{"formula": "Ca₄Cl₅F₃", "sg": "P4̄3m, cubic", "xc": "WC", "remark": "doubtful: the cell and its end members may not have kept one structure", "mixing enthalpy with respect to Fm3̄m CaF₂ and Fm3̄m CaCl₂ [meV per atom]": 178.8}